Computed values

LDA predicts that a substitutional sodium impurity at the titanium site in ZrTiSe$_4$ (P2/m) (25% Na doping) has a N(E) within ~0.4 eV of E$_F$ of 0.417 states/eV per atom.
HSEsol gives the (110) face of Zr$_4$WZn$_3$ (P4/mmm) (9.5 Å thick film) a WF of 4.3 eV.
r2SCAN+D3(BJ)-ATM gives Pd9Ag2Sn (P4/mmm) a N(E) within ~0.4 eV of E$_F$ of 0.779 states/eV per atom.
SCAN+rVV10 gives a neutral V-on-Cr antisite (14-fold site) in V2Cr3 (I4/mmm) (25-atom cell) a N(E) within ~0.4 eV of E$_F$ of 0.835 states/eV per atom.
SCAN+rVV10 gives a two-dimensional structure of CuC$_4$N$_2$H$_4$Cl$_2$ a VBM depth below vacuum of 6.1 eV.
r2SCAN+SOC predicts that the (11$\bar{2}$0) face of HfTiN (P3m1) (9.3 Å thick film) has a N(E) within ~0.2 eV of E$_F$ of 0.693 states/eV per atom.
WC predicts that the (001) surface of Ti2VGe6 (C222) (20.0 Å film) has a WF of 4.0 eV.
PBEsol gives the (11$\bar{2}$0) face of Mg$_2$Pb$_2$SnS$_5$ (R3m) (3.9 Å thick film) a VBM depth below vacuum of 5.2 eV.